First-principles data

Task: estimate the ωB97X-D3(BJ) result for gaseous SiBr(NMe2)2⁺ (singlet, cation of: bromobis(dimethylamido)silicon).
Answer: Hirshfeld charge on Si 0.58 e, Hirshfeld charge on Br 0.09 e and q_Hirshfeld per NMe2 ligand 0.16 e

Q: What does RPBE//rev-vdW-DF2 give for decomposition of adsorbed CH2NH to adsorbed CH2 and adsorbed NH on the Pt(111) surface?
A: The activation energy from the adsorbed reactant is 1.83 eV and the E_TS relative to the gas-phase reactant is 1.22 eV.

Q: What does DFT (r2SCAN) give for an O atom (neighbours Ga at 1.96 Å (which has 6 O), In at 2.10 Å (6 O), In at 2.14 Å (5 O); 2.59 Å from the defect) at interstitial H (charge -1; as H on metal; nearest metals In at 1.8 Å, In at 1.8 Å, Ga at 2.7 Å, Ga at 3.1 Å and In at 3.2 Å) in amorphous InGaZnO4 (remark: such values missed their lab check; a learned potential made the glass; usually not the lowest form at this charge)?
A: The ¹⁷O quadrupolar coupling constant C_Q is 5.09 MHz and the quadrupolar asymmetry parameter η_Q is 0.29.

Task: estimate the RPBE//rev-vdW-DF2 result for the reaction SiCl4* → SiCl3* + Cl* on Ir(111) (remark: the saddle is mainly another motion than the bond's breaking).
Answer: E_TS relative to the gas-phase reactant 1.46 eV

Task: estimate the B2GP-PLYP-D3(BJ)//ωB97X-D3(BJ) result for the gas-phase dissociative ionization e⁻ + TaF4(NH2) → TaF3(NH2) + F⁺ + 2 e⁻ (remark: not checked against measurements).
Answer: thermochemical onset at 0 K 23.66 eV

Task: estimate the DFT (r2SCAN) result for the recoil ejection of F from the surface of Si(100)-(2×1), with one Cl on each dimer atom, then modified (Cl replaced by F: 3.4 per nm²) (kick along the outward normal to the F atom, which has 1 F-Si bond to the surface and lies 0.42 Å below the highest atom, 1.18 nm² cell at 0 K) (remark: this method missed its lab check on differences between elements' cohesive energies).
Answer: single-point removal energy of neutral F with no geometry optimization 5.75 eV

Q: What does r2SCAN+rVV10 give for GaMe3 adsorbed on TiN(111), with a full layer of O in the places of the next N, and H on one O in three (not dissociated, surface concentration 1.08E14 cm-2) (remark: an idealized termination)?
A: The length of the shortest adsorbate-to-surface Ga-O bond is 2.12 Å and the largest Ga-C bond length change upon adsorption is 0.029 Å.

Task: estimate the transition-state theory on optB88-vdW//r2SCAN+rVV10 result for SiH3(NSi2H6) adsorbed on a full inhibitor layer of (dimethylamino)trimethylsilane (bound by SiMe3(NMe2) → SiC5H14N* + ½ H2; 2.0 per nm²) on bare W(110) (1.48 nm² cell) (remark: not checked against measurements; the inhibitors move aside, over an unknown barrier; with estimated vibrations).
Answer: Arrhenius parameter E_a of molecular desorption at 250 °C 2.37 eV, log10 of the rate coefficient for molecular desorption in s⁻¹ at 150 °C -6.7, log10 of the rate coefficient for molecular desorption in s⁻¹ at 250 °C -1.3 and log10 of the rate coefficient for molecular desorption in s⁻¹ at 350 °C 2.4

Task: estimate the DFT (PBEsol) result for the band of the scissor of NH2 bonded to Si (one mode per cell) at the reacting site before the step N-HfCl3* + NH3 → N-HfCl2(NH2)* + HCl (earlier: HfCl4 binds at N-H and loses Cl as HCl) on β-phase Si3N4 (0001) surface with areal densities of 6.0 NH2/nm² and 6.0 NH/nm² (slab model with a cell area of 1.5 nm²) (remark: not checked against measurements; rough, from few k-points).
Answer: sum of the two in-plane components of the infrared intensity per cell 17 km/mol

Task: estimate the rev-vdW-DF2 result for the reaction SiOC(CH3)(CHC(CH3)(O))* → acac* + Si* on Ru(10-15) (acac: acetylacetonate) (remark: this method missed its lab check).
Answer: activation energy from the adsorbed reactant 0.64 eV

Q: What does ωB97M-V with measured sublimation enthalpies give for the reaction Rh(acac)(CO)2(g) + 3/2 N2H4(g) → Rh(s) + 3 HCN(g) + 4 CO(g) + 5 H2(g) (acac: acetylacetonate) (remark: this method missed its lab check)?
A: The enthalpy of reaction at 298 K is 4.88 eV.

Q: What does r2SCAN+rVV10 on r2SCAN geometries give for one impact of a neutral 35 eV Ar atom on amorphous SiO2 with 1.4 free OH per nm² (incident along the normal, aimed at a point 0.1 Å from the highest Si atom, on a line that passes 1.28 Å from O at the top and 1.96 Å from H 0.1 Å above the top, slab at 0 K) (remark: not checked against measurements; a longer run might end differently; one trajectory, not a mean; a learned potential made the glass)?
A: The permanent energy change of the relaxed substrate and any sputtered or scattered species at rest, referenced to the unbombarded substrate and free projectile is 2.90 eV.

Q: What does rev-vdW-DF2 give for dichloro(tetramethylethylenediamine)cobalt adsorbed on bare Cu(111) (not dissociated, surface concentration 1.14E14 cm-2) (remark: the same calculation in r2SCAN+rVV10 missed its lab check; partly dissociated, with a bond stretched by over 18%; at best metastable, as a reacted form is lower in r2SCAN+rVV10)?
A: The electronic adsorption energy ΔE_ads, exothermic negative is -1.68 eV.

Task: estimate the DD-RSH-CAM result for the point defect In(Ti) in tetragonal lead titanate (P4mm, #99) (remark: this charge state isn't settled).
Answer: minimum In–O interatomic distance in charge state +1 2.06 Å, displacement of In from the lattice site in charge state +1 0.11 Å, minimum In–O interatomic distance in charge state 0 2.08 Å, displacement of In from the lattice site in charge state 0 0.04 Å, minimum In–O interatomic distance in charge state -1 2.03 Å and displacement of In from the lattice site in charge state -1 0.08 Å

Q: What does rev-vdW-DF2 give for RhO2 (P42/mnm) (remark: not checked against measurements; open d shells are described poorly without a U)?
A: The enthalpy of formation at 298 K from solid Rh and O2 gas at 1 bar (harmonic approximation) is -0.925 eV atom⁻¹.

Task: estimate the r2SCAN molecular dynamics result for a recoiling Ge atom in Ge (Fd-3m) (bonded to 4 Ge, 144-atom cell at 0 K, kicked along [-1 -0.48 0.9], 16° from pointing at a bonded neighbour, on a line that passes 0.7 Å from the Ge atom 2.4 Å ahead).
Answer: peak displacement of the struck atom (6.91 eV recoil) 0.88 Å, peak displacement of the struck atom (8.29 eV recoil) 0.96 Å, peak displacement of the struck atom (9.95 eV recoil) 1.16 Å, peak displacement of the struck atom (11.9 eV recoil) 1.53 Å, peak displacement of the struck atom (13.1 eV recoil) 2.19 Å and peak displacement of the struck atom (14.3 eV recoil) 2.07 Å

Q: What does PBE0-D3(BJ) give for gaseous IrI3 (remark: a ground state's spin is unsure)?
A: The singlet–triplet splitting, E_S − E_T is 7.9 kJ/mol and the energy of the quintet relative to the triplet is 18.1 kJ/mol.

Q: What does HSE06 (partly with r2SCAN force constants) + T-matrix and Boltzmann transport give for Mg on Hf's site in monoclinic HfO2 (P21/c) (charge -2, no free-carrier scattering, 1e20 defects/cm³, 300 K, relaxation-time approximation) (remark: the same calculation in r2SCAN missed its lab check on dopants that give free carriers; the defect's scattering is probably a little low; the host's anharmonic force constants fit less well than usual)?
A: The frequency below which phonons carry 50% of the heat is 2.2 THz and the phonon mean free path ℓ at which the normalised accumulated κ is 50% is 38 nm.

Task: estimate the RPBE on r2SCAN geometries result for the recoil ejection of O from the surface of bare rutile SnO2(110) (outermost surface O, 2-fold coordinated to Sn, kicked straight out along the normal, lateral cell area 1.29 nm², 0 K) (remark: not checked against measurements; not converged with the k-mesh).
Answer: single-point removal energy of neutral O with no geometry optimization 4.88 eV

Q: What does r2SCAN on HSE06 geometries give for the point defect Sn(Ti) in anatase titanium dioxide (I41/amd, #141) (charge +1, spin 1/2, about C2v symmetry, nucleus: O with 3 Ti at 1.92 to 1.99 Å, 2.71 Å from the atom with the most spin, mean of 4 alike) (remark: the sign means little, as η is near 1)?
A: The e²qQ/h for ¹⁷O is 1.10 MHz.

Q: What does DFT (r2SCAN) give for RuAl (Pm-3m) (in uniaxial strain normal to (111), lateral lattice held) (remark: run without spin, though a magnetic state lies lower at the highest stress; past the first instability in r2SCAN)?
A: The relative change in volume ΔV/V_0 under 36% tensile strain is 36.0 %, the relative change in volume ΔV/V_0 under 39% tensile strain is 39.0 % and the relative change in volume ΔV/V_0 under 42% tensile strain is 42.0 %.

Q: What does rev-vdW-DF2 give for the reaction CH* → C* + H* on Si-terminated IrSi(011) (axes b < a < c) (remark: not checked against measurements)?
A: The surface reaction energy ΔE, each adsorbate in its own cell is 0.70 eV.

Task: estimate the PBE0-D3(BJ)//ωB97X-D3(BJ) result for the gas-phase dissociative electron attachment e⁻ + TiCpMe → TiMe⁻ + Cp (remark: not checked against measurements).
Answer: thermochemical onset at 0 K 3.62 eV

Task: estimate the PBEsol on r2SCAN geometries result for Li impurity in nickel monosilicide (Pnma, #62) (Δμ_i ≤ 0 and vacancy E_f ≥ 0 as the only bounds on the rich limits, no limits from other compounds) (remark: not checked against measurements).
Answer: equilibrium E_a for interstitial diffusion from the ground-state site, Ni-rich 3.34 eV and equilibrium E_a for interstitial diffusion from the ground-state site, Si-rich 2.31 eV